Calculated properties

1. a-Hf₂Si₂O₅N₂, reaction Si-N + NH3 → Si-NH2 + H-N of one molecule with one Si-N bond, at one 1.78 Å bond picked for a low transition state, with the attacked Si bonded to 2 O and 2 N, and the leaving N to 1 Si and 3 Hf at angles of 98°, 112° and 136° to the bond: r²SCAN+rVV10 (remark: a learned potential made the glass; the highest of 2 saddles; rough, as the saddle's unstable mode wasn't resolved; a higher saddle may lie on the way) zero-point correction to ETS, with the free gas and the empty glass as reference 0.15 eV
2. amorphous SiC:H dielectric whose H atomic fraction is 42% (represented by Si₄₀C₄₄H₆₀), reaction Si-Si + H2O → Si-OH + H-Si of one molecule with one Si-Si bond, at one 2.41 Å bond picked as typical, with the attacked Si bonded to 3 C and 1 Si, and the leaving Si to 3 C and 1 Si at angles of 100°, 104° and 118° to the bond: r²SCAN+rVV10 (remark: the glass is a bond-switching model; the highest of 2 saddles) zero-point correction to ETS, with the free gas and the empty glass as reference -0.04 eV
3. borophosphosilicate glass with three B and two P to 14 Si (modelled as Si28B6P4O75), reaction B-O + HCl → B-Cl + H-O of one molecule with one B-O bond, at one 1.35 Å bond picked as typical, with the attacked B bonded to 3 O, and the leaving O to 1 B and 1 Si at an angle of 142° to the bond: r²SCAN+rVV10 (remark: the glass is a bond-switching model; the highest of 2 saddles) zero-point correction to ETS, with the free gas and the empty glass as reference 0.04 eV
4. clean Si(001)-(2×1) surface, reaction AsH3(g) → AsH2* + H* (dissociative adsorption; AsH2 goes to the Ga atom and H to the Si atom) at the two atoms of one dimer (bare Si and bare Ga), 2.36 nm² cell: r²SCAN+rVV10 ZPE correction to the transition state energy, referenced to the separated reactants -0.06 eV, zero-point energy correction to the reaction energy from the separated reactants to the product 0.04 eV
5. amorphous Zr2Al2O7, reaction Zr-O + H2O → Zr-OH + H-O of one molecule with one Zr-O bond, at one 2.06 Å bond picked as typical, with the attacked Zr bonded to 8 O, and the leaving O to 3 Zr at angles of 111° and 121° to the bond: r²SCAN+rVV10 (remark: a learned potential made the glass; other bonds change too; the highest of 2 saddles; rough, as the saddle's unstable mode wasn't resolved; the attacked bond doesn't fully break; a higher saddle may lie on the way) zero-point correction to ETS, with the free gas and the empty glass as reference 0.11 eV
6. densified a-SiO₂, reaction Si-O + H2O → Si-OH + H-O of one molecule with one Si-O bond, at one 1.62 Å bond picked as typical, with the attacked Si bonded to 4 O, and the leaving O to 2 Si at an angle of 137° to the bond: r²SCAN+rVV10 (remark: the glass is a bond-switching model; rough, as the saddle's unstable mode wasn't resolved; the attacked bond doesn't fully break) zero-point correction to ETS, with the free gas and the empty glass as reference 0.10 eV
7. clean Si(001)-(2×1) surface, reaction H2O(g) → OH* + H* (dissociative adsorption; OH goes to the Si atom and H to the Ge atom) at neighbouring atoms of two dimers in one row (bare Si and bare Ge), 2.36 nm² cell: r²SCAN+rVV10 ZPE correction to the transition state energy, referenced to the separated reactants -0.05 eV
8. amorphous Si2N2O, reaction Si-N + H2O → Si-OH + H-N of one molecule with one Si-N bond, at one 1.75 Å bond picked as typical, with the attacked Si bonded to 4 N, and the leaving N to 3 Si at angles of 90° and 151° to the bond: r²SCAN+rVV10 (remark: a learned potential made the glass) zero-point correction to ETS, with the free gas and the empty glass as reference 0.09 eV, zero-point vibrational energy correction to the reaction energy (isolated molecule and bare glass as reactants) 0.16 eV
9. a-Y₂Si₂O₇, reaction Y-O + H2O → Y-OH + H-O of one molecule with one Y-O bond, at one 2.26 Å bond picked for a low product, with the attacked Y bonded to 8 O, and the leaving O to 1 Si and 2 Y at angles of 98° and 141° to the bond: r²SCAN+rVV10 (remark: a learned potential made the glass; other bonds change too; the attacked bond doesn't fully break; a higher saddle may lie on the way) zero-point correction to ETS, with the free gas and the empty glass as reference 0.00 eV
10. BSG dielectric containing four boron atoms per 15 silicon atoms (represented by Si₃₀B₈O₇₂), reaction B-O + HF → B-F + H-O of one molecule with one B-O bond, at one 1.36 Å bond picked as typical, with the attacked B bonded to 3 O, and the leaving O to 1 B and 1 Si at an angle of 145° to the bond: r²SCAN+rVV10 (remark: the glass is a bond-switching model; the attacked bond doesn't fully break) zero-point correction to ETS, with the free gas and the empty glass as reference -0.02 eV, zero-point vibrational energy correction to the reaction energy (isolated molecule and bare glass as reactants) 0.11 eV
11. organosilicate glass (SiCOH) with two methyl groups to three Si (modelled as Si27C18O45H54), reaction Si-O + HF → Si-F + H-O of one molecule with one Si-O bond, at one 1.63 Å bond picked for a low transition state, with the attacked Si bonded to 3 O and 1 C, and the leaving O to 2 Si at an angle of 134° to the bond: r²SCAN+rVV10 (remark: the glass is a bond-switching model; the highest of 2 saddles) zero-point correction to ETS, with the free gas and the empty glass as reference 0.01 eV
12. a-TiO₂, reaction Ti-O + H2 → Ti-H + H-O of one molecule with one Ti-O bond, at one 1.87 Å bond picked for a low transition state, with the attacked Ti bonded to 5 O, and the leaving O to 3 Ti at angles of 101° and 124° to the bond: r²SCAN+rVV10 (remark: a learned potential made the glass; other bonds change too; reducing the cations instead may be far more favourable; the attacked bond doesn't fully break) zero-point correction to ETS, with the free gas and the empty glass as reference 0.11 eV, zero-point vibrational energy correction to the reaction energy (isolated molecule and bare glass as reactants) 0.23 eV
13. hydrogen-terminated silicon (111) with one Si-H bond per top-layer atom, etch step (*Si)3SiH + I(g) → (*Si)3Si• + HI(g) (I• taking H), 1.15 nm² cell: r²SCAN+rVV10 (remark: the saddle may be that of another motion; without the halogen atom's spin-orbit coupling) zero-point energy correction to the TS energy with respect to the isolated reactants -0.07 eV
14. x = 1.5 composition of a-SiOₓ modeled by Si₄₄O₆₆, reaction Si-Si + HF → Si-F + H-Si of one molecule with one Si-Si bond, at one 2.33 Å bond picked as typical, with the attacked Si bonded to 1 O and 3 Si, and the leaving Si to 3 O and 1 Si at angles of 105°, 110° and 115° to the bond: r²SCAN+rVV10 (remark: the glass is a bond-switching model; other bonds change too) zero-point correction to ETS, with the free gas and the empty glass as reference -0.04 eV
15. Si₂₂C₂₂O₃₃H₆₆ model of organosilicate glass (SiCOH) with a methyl-to-silicon ratio of 1, reaction Si-O + HCl → Si-Cl + H-O of one molecule with one Si-O bond, at one 1.63 Å bond picked as typical, with the attacked Si bonded to 3 O and 1 C, and the leaving O to 2 Si at an angle of 133° to the bond: r²SCAN+rVV10 (remark: the glass is a bond-switching model; rough, as the saddle's unstable mode wasn't resolved) zero-point correction to ETS, with the free gas and the empty glass as reference 0.11 eV
16. a-CaMgSi₂O₆, reaction Mg-O + H2O → Mg-OH + H-O of one molecule with one Mg-O bond, at one 1.91 Å bond picked as typical, with the attacked Mg bonded to 4 O, and the leaving O to 1 Si, 1 Mg and 1 Ca at angles of 98° and 142° to the bond: r²SCAN+rVV10 (remark: a learned potential made the glass; other bonds change too; the attacked bond doesn't fully break) zero-point correction to ETS, with the free gas and the empty glass as reference 0.09 eV, zero-point vibrational energy correction to the reaction energy (isolated molecule and bare glass as reactants) 0.11 eV